Calculated properties

An As atom (bonded to 1 Ga at 2.47 Å, 1 As at 2.49 Å and 1 In at 2.65 Å; 2.3 Å from the defect's centre; 1.0 Å into the In0.5Ga0.5As from the interface) at a regular As-As bond with added H (charge +1; 1.4 Å into the In0.5Ga0.5As from the interface) in a stack of As-terminated In₀.₅Ga₀.₅As(001) capped with Al₂O₃ was studied in HSE (remark: one small model of the interface; the alloy is an ordered stand-in), where its ground-state IAO charge of As equals -0.14 e.